Computed values

InAl4P4As in R3m, (11-20) surface, 7.9 Å film by DFT (PBEsol) -> surface energy 0.8 J/m²